First-principles data

Q: What does rev-vdW-DF2 give for GeBiSbSe4 (R3m)?
A: The E_f is -0.29 eV/atom.

Experiment gives bulk Pd (Fm-3m) a band gap of 0 eV (a metal, no gap).
Q: What does LDA (VWN) give for Pd(111) surface (thickness t = 17.9 Å)?
A: The calculated E_gap is 0.00 eV.

Q: What does PBE+D3 give for CdZn2Mg3O6(10-10) surface (P31m) (thickness t = 10.0 Å) (remark: doubtful: it includes the strain energy of another functional's geometry)?
A: The surface energy is 1.45 J/m².

As measured, Si (cubic, Fd-3m) has a band gap of 1.12 eV (298 K).
Task: estimate the DFT-PBE result for Si (P-3m1).
Answer: calculated width of the largest electronic gap close to EF 0.453 eV and calculated highest occupied to lowest unoccupied eigenvalue gap 0.453 eV

Experimentally, BaGe3 (P63/mmc) has a band gap of 0 eV (P63/mmc, a metal, no gap).
Q: What does DFT-PBEsol give for BaGe3 (P6_3/mmc)?
A: The calculated E_gap is 0.00 eV.

Q: What does DFT-PBE give for SnSi2(11-20) surface (P3m1) (6.2 Å layer with hydrogen surface passivation)?
A: The conduction band minimum below the vacuum level is 3.22 eV.

Q: What does PET-MAD-S 1.6+D3(BJ) (machine-learned potential) give for InSb(110) surface (thickness t = 6.9 Å)?
A: The surface energy is 0.60 J/m².

Task: estimate the DFT-PBE result for the neutral Mo vacancy (site 1 of 2) in Mo3WS6Se2 (P-6m2) (vs. pure elements, 36 atoms/cell) (remark: doubtful: it includes the strain energy of another functional's geometry).
Answer: energy of formation 6.51 eV

Q: What does DFT-PBE give for ZrHfCd2O6 (R3) (remark: doubtful: it includes the strain energy of another functional's geometry)?
A: The E_f is -2.45 eV/atom.

Q: What does DFT (LDA) give for AgLi3 (P6_3/mmc)?
A: The N(E) within ~0.4 eV of EF is 0.355 states/eV per atom.

Q: What does DFT-PBEsol give for neutral antisite Sn on the Mg sublattice in antifluorite SnMg2 (Fm-3m) (supercell size: 24 atoms, chemical potential limit: Sn-rich) (remark: doubtful)?
A: The energy of formation is 0.51 eV.

Task: estimate the PBE+D3 result for Cd2Mg2Te3Se (C2).
Answer: hole effective mass (harmonic mean over directions) 0.262 m_0 and energy relative to the composition-weighted average of MgCdTe2 and MgCdSe2 in their I-42d forms 5.775 meV per atom